Computed values

Bi on Si's site next to a vacancy of Si in diamond cubic Si (Fd-3m) (charge 0, spin 1/2, about Cs symmetry, nucleus: Si with 4 Si at 2.36 Å, 6.66 Å from the atom with the most spin) was studied in DD-PBE0 on HSE06 geometries (remark: the ground state is unsure; may be spin-contaminated; rough, as it's sensitive to the k-mesh; the isotropic part lacks core polarization), where its ²⁹Si isotropic hyperfine coupling constant equals 16.6 MHz and its anisotropic ²⁹Si hyperfine constant b (A∥ = a + 2b) equals 3.41 MHz.
Within HSE06, a vanadium atom occupying a Si lattice site adjacent to a Si-on-C antisite defect in 4H-silicon carbide (P6₃mc) (4H polytype, charge 0, spin 1/2, on the quasi-cubic site of C and the quasi-cubic site of Si, about C1 symmetry, nucleus: Si with 3 Si at 2.18 to 2.19 Å and 1 V at 2.28 Å, part of the defect, 2.28 Å from the atom with the most spin) (remark: the isotropic part lacks core polarization) is found to have a ²⁹Si isotropic hyperfine coupling constant of 48.5 MHz and an anisotropic ²⁹Si hyperfine constant b (A∥ = a + 2b) of 1.07 MHz.
Within r2SCAN on HSE06 geometries, the Zr_Si-S_O complex in low quartz (silica) (charge -1, spin 1/2, about C1 symmetry, nucleus: Si with 3 O at 1.63 Å and 1 S at 2.02 Å, 3.37 Å from the atom with the most spin) (remark: the isotropic part lacks core polarization) is found to have a ²⁹Si isotropic hyperfine coupling constant of -0.38 MHz and an anisotropic ²⁹Si hyperfine constant b (A∥ = a + 2b) of -2.53 MHz.
Within HSE06, the Ir_Si defect in zinc blende SiGe (F4̄3m) (an ordered alloy, charge 0, spin 1/2, about C3v symmetry, nucleus: Si with 4 Ge at 2.40 Å, 7.93 Å from the atom with the most spin, mean of 3 alike) (remark: rough, as it's sensitive to the k-mesh; the isotropic part lacks core polarization) is found to have a ²⁹Si isotropic hyperfine coupling constant of -4.84 MHz and an anisotropic ²⁹Si hyperfine constant b (A∥ = a + 2b) of -1.06 MHz.
N on O's site next to N on O's site in Si2N2O (Cmc21) (charge -1, spin 1/2, about Cs symmetry, nucleus: Si with 1 O at 1.62 Å and 3 N at 1.72 Å, 4.17 Å from the atom with the most spin, mean of 2 alike) was studied in r2SCAN on HSE06 geometries (remark: this charge is never the stable one; the isotropic part lacks core polarization), where its ²⁹Si isotropic hyperfine coupling constant equals -5.09 MHz and its anisotropic ²⁹Si hyperfine constant b (A∥ = a + 2b) equals -0.69 MHz.
Within HSE06, the V_O-P_Si complex in zircon-type hafnium silicate (charge 0, spin 1/2, about Cs symmetry, nucleus: Si with 4 O at 1.62 to 1.63 Å, 3.59 Å from the atom with the most spin) (remark: this charge is never the stable one; the isotropic part lacks core polarization) is found to have a ²⁹Si isotropic hyperfine coupling constant of -39.3 MHz and an anisotropic ²⁹Si hyperfine constant b (A∥ = a + 2b) of -1.11 MHz.
Within r2SCAN on HSE06 geometries, La on Hf's site next to Si on Hf's site in monoclinic HfO2 (P21/c) (charge 0, spin 1/2, about C1 symmetry, nucleus: Si with 5 O at 1.67 to 1.84 Å, part of the defect, 2.99 Å from the atom with the most spin) (remark: a lower, rearranged state exists; the isotropic part lacks core polarization) is found to have a ²⁹Si isotropic hyperfine coupling constant of 17.4 MHz and an anisotropic ²⁹Si hyperfine constant b (A∥ = a + 2b) of -0.30 MHz.
Within DD-PBE0 on HSE06 geometries, the Si_Ge-Al_Ge complex in α-quartz germanium dioxide (charge 0, spin 1/2, about C1 symmetry, nucleus: Si with 4 O at 1.60 to 1.63 Å, part of the defect, 3.48 Å from the atom with the most spin) (remark: HSE06, which gave the structure, may spread the hole too far; the isotropic part lacks core polarization) is found to have a ²⁹Si isotropic hyperfine coupling constant of 1.15 MHz and an anisotropic ²⁹Si hyperfine constant b (A∥ = a + 2b) of -0.34 MHz.
Within PBEsol on HSE06 geometries, La on Zr's site next to a vacancy of O in ZrSiO4 (I41/amd) (charge +2, spin 1/2, about C1 symmetry, nucleus: Si with 4 O at 1.61 to 1.65 Å, 2.89 Å from the atom with the most spin) (remark: the defect's images may have set the spin's place; the isotropic part lacks core polarization) is found to have a ²⁹Si isotropic hyperfine coupling constant of 10.4 MHz and an anisotropic ²⁹Si hyperfine constant b (A∥ = a + 2b) of -0.45 MHz.
Within DD-PBE0 on HSE06 geometries, the Ge_Si-B_Si complex in β-silicon nitride (P6₃/m) (charge 0, spin 1/2, about Cs symmetry, nucleus: Si with 4 N at 1.72 to 1.74 Å, 3.5 Å from the atom with the most spin, mean of 2 alike) (remark: the isotropic part lacks core polarization) is found to have a ²⁹Si isotropic hyperfine coupling constant of 3.78 MHz and an anisotropic ²⁹Si hyperfine constant b (A∥ = a + 2b) of -0.41 MHz.